DFT results

monoclinic Cd1 Ga2 Hf1 (C2/m, no. 12) was studied in PBEsol, where its volume equals 18 Å³ per atom.